DFT results

Y3ZrCu4 [P4/mmm] by r2SCAN → L* value 71, a* 0.00, colour coordinate b* 7, CIELAB chroma 7
YAgIn2 [I4/mmm] by r2SCAN → L* value 83, a* 0.00, colour coordinate b* 0.00, CIELAB chroma 1
La2ZnGa [P4/mmm] by r2SCAN → L* value 83, a* -2, colour coordinate b* 1, CIELAB chroma 2
Ca2CoRu3Si4 [P-4m2] by r2SCAN → L* value 74, a* -2, colour coordinate b* 5, CIELAB chroma 6
delta-Ni3Sb by r2SCAN → L* value 76, a* 1, colour coordinate b* 12, CIELAB chroma 12
CaCu4Al [Cmmm] by r2SCAN → L* value 88, a* 1, colour coordinate b* 15, CIELAB chroma 15
CrZn12 [I4/mmm] by r2SCAN → L* value 87, a* -1, colour coordinate b* -3, CIELAB chroma 3
Sn6TeSe3S2 [C2/m] by r2SCAN+rVV10 → L* value 78, a* -1, colour coordinate b* 0.00, CIELAB chroma 1
YbAuIn [P-62m] by r2SCAN → L* value 82, a* -1, colour coordinate b* 4, CIELAB chroma 4
La5SbTe4 [I4/mmm] by r2SCAN+rVV10 → L* value 53, a* 2, colour coordinate b* -1, CIELAB chroma 2
YAu2Al2 [P4/nmm] by r2SCAN → L* value 75, a* 7, colour coordinate b* 4, CIELAB chroma 8
Sc6ZrSn [P4/mmm] by r2SCAN → L* value 78, a* 1, colour coordinate b* 6, CIELAB chroma 7
Cu2Zn [Cmcm] by r2SCAN → L* value 93, a* 0.00, colour coordinate b* 19, CIELAB chroma 19
Pd8Al2Se [C2/m] by r2SCAN → L* value 78, a* 0.00, colour coordinate b* 4, CIELAB chroma 4
SnSbAs [Imm2] by r2SCAN+rVV10 → L* value 88, a* 1, colour coordinate b* -1, CIELAB chroma 2
La2Cu3ZnAl4 [P-4m2] by r2SCAN → L* value 76, a* -1, colour coordinate b* -2, CIELAB chroma 3